Computed values

RbTlIn2I3Cl [Pm] / PBEsol / harmonic average of the effective mass of holes over crystal directions: 0.340 mₑ / polycrystalline shear modulus in the Voigt-Reuss-Hill approximation: 4.99 GPa / modulus of elasticity (Hill average): 13.27 GPa / ω_max(Γ) of the simulation cell: 118.3 cm^-1 / VRH Poisson's ratio: 0.329 / polycrystalline longitudinal sound velocity: 2.005 km s⁻¹
Ga2TeSe [Pnma] / TASK / harmonic average of the effective mass of holes over crystal directions: 0.393 mₑ
Cd3Zn3TeS3Se2 [Cm] / r²SCAN (remark: doubtful) / harmonic average of the effective mass of holes over crystal directions: 0.320 mₑ
WSSe [Pmma], sheet, 4 layers / rVV10 / harmonic average of the effective mass of holes over crystal directions: 0.790 mₑ